Within r²SCAN+U, LaBiMn2O6 (Pmc2_1, #26) is found to have a first-neighbor distance r(Mn–O) of 1.92 Å, a first-neighbor distance r(Bi–O) of 2.35 Å and a first-neighbor distance r(La–O) of 2.41 Å. Within r²SCAN, MgNi2RhB (P4/mmm) is found to have a first-neighbor distance r(Ni–B) of 1.92 Å, a first-neighbor distance r(Rh–B) of 2.02 Å and a first-neighbor distance r(Mg–Rh) of 2.72 Å. Within r²SCAN, K3Sb2(NO3)2F7 (C2/m, #12) is found to have a first-neighbor distance r(N–O) of 1.25 Å, a first-neighbor distance r(Sb–F) of 1.95 Å and a first-neighbor distance r(K–F) of 2.76 Å. Within r²SCAN, YPt2Zn (Pnma, #62) is found to have a first-neighbor distance r(Pt–Zn) of 2.53 Å and a first-neighbor distance r(Y–Zn) of 2.96 Å. Within r²SCAN, La2PtGa3 (Fmmm, #69) is found to have a nearest-neighbour spacing d(Ga–Ga) of 2.49 Å, a first-neighbor distance r(Pt–Ga) of 2.55 Å and a first-neighbor distance r(La–Pt) of 3.20 Å. Tl2HfF6 (P-3m1, #164) was studied in r²SCAN, where its first-neighbor distance r(Hf–F) equals 2.01 Å and its first-neighbor distance r(Tl–F) equals 2.79 Å. Within r²SCAN, TiVCo (Cmcm, #63) is found to have a first-neighbor distance r(V–Co) of 2.51 Å and a first-neighbor distance r(Ti–Co) of 2.54 Å. MgFe4Ge6 (I-42m, #121) was studied in r²SCAN, where its first-neighbor distance r(Fe–Ge) equals 2.32 Å and its first-neighbor distance r(Mg–Fe) equals 2.99 Å.